Simulation summary

According to rev-vdW-DF2, an ordered monolayer of the thiol C12H23F3S (R-SH → RS* + ½ H2, R = 12,12,12-trifluorododecyl) on unmodified copper (111) (1-molecule cell, 3.64 molecules/nm²) (remark: this kind of calculation missed its lab check; without the metal adatoms that real thiolates bind; such changes were mostly too negative) has a work function shift ΔΦ on coating of 0.28 eV.
At the rev-vdW-DF2 level, an ordered monolayer of the thiol C6H5F9S (R-SH → RS* + H*, R = 1H,1H,2H,2H-perfluorohexyl, H* on a surface anion) on clean (111) facet of Cu₂O (2-molecule cell, 2.15 molecules/nm²) (remark: this kind of calculation missed its lab check; such changes were mostly too negative; a non-stoichiometric surface may be more stable; includes a rearrangement of the surface) shows a work function change upon coating (vacuum level shift, no band bending) of -0.24 eV.
At the rev-vdW-DF2 level, an ordered monolayer of the silanetriol C12H12O3Si (O-H* + R-Si(OH)3 → O-Si(OH)2R* + H2O, R = biphenyl-4-yl) on α-quartz SiO₂(0001) slab with a geminal hydroxyl coverage of 9.7 OH/nm² (2-molecule cell, 3.25 molecules/nm²) (remark: this kind of calculation missed its lab check; such changes were mostly too negative; the silanes aren't cross-linked) shows a work function change upon coating (vacuum level shift, no band bending) of -1.04 eV.
According to r2SCAN+rVV10 on rev-vdW-DF2 geometries, an ordered monolayer of the carboxylic acid C7H6O2 (R-COOH → RCOO* + ½ H2, R = phenyl) on bare Mo(110) (4.77 molecules per nm², 2 per cell) (remark: this kind of calculation missed its lab check; such changes were mostly too negative; a carboxylate has bent over, and binds through its carbon too) has a work function shift ΔΦ on coating of -1.46 eV.
At the BEEF-vdW on rev-vdW-DF2 geometries level, an ordered monolayer of the silanetriol C2H8O3Si (O-H* + R-Si(OH)3 → O-Si(OH)2R* + H2O, R = ethyl) on surface-hydroxylated alpha-Al₂O₃(0001) with bridged OH groups at an areal density of 15.3 nm⁻² (2-molecule cell, 3.41 molecules/nm²) (remark: this kind of calculation missed its lab check; such changes were mostly too negative; the silanes aren't cross-linked) shows a work function change upon coating (vacuum level shift, no band bending) of 1.45 eV.
At the r2SCAN+rVV10 on rev-vdW-DF2 geometries level, an ordered monolayer of the alcohol C10H5F17O (R-OH → RO* + H*, R = 1H,1H,2H,2H-perfluorodecyl, H* on a surface anion) on clean monoclinic HfO₂(1̄11) (1-molecule cell, 2.29 molecules/nm²) (remark: this kind of calculation missed its lab check; such changes were mostly too negative) shows a work function change upon coating (vacuum level shift, no band bending) of -1.18 eV.
According to rev-vdW-DF2, an ordered monolayer of the carboxylic acid C5H10O2 (R-COOH → RCOO* + ½ H2, R = butyl) on unmodified cobalt (0001) (1-molecule cell, 4.76 molecules/nm²) (remark: this kind of calculation missed its lab check; such changes were mostly too negative) has a work function shift ΔΦ on coating of -1.63 eV.
At the rev-vdW-DF2 level, an ordered monolayer of the alkene C13H26 (Si-H* + R-CH=CH2 → Si-CH2CH2R*, R = undecyl) on (111)-oriented silicon passivated with one hydrogen atom on each topmost atom (2-molecule cell, 3.13 molecules/nm²) (remark: this kind of calculation missed its lab check; such changes were mostly too negative) shows a work function change upon coating (vacuum level shift, no band bending) of -0.61 eV.